Computed values

Formula & Symmetry & Case & Method & Result \\
\hline
Co9Ge4B2 & I-42m, tetragonal & (110) surface plane & r²SCAN & surface energy 1.58 J/m² \\
NdVGe3 & P63/mmc, hexagonal & - & r²SCAN & shear modulus 65 GPa; Young's modulus 159 GPa \\
CaMn4Al8 & I4/mmm, tetragonal & - & PBEsol & volume 14.7 Å³ per atom \\
Ti6Al2N & I4/mmm, tetragonal & - & PBEsol+DMFT at 600 K with a fixed double counting & magnetic ions' share of the states at the poorer edge of the gap by DMFT, taken as 0 if there is no gap or a wide band sets it 0.00 % \\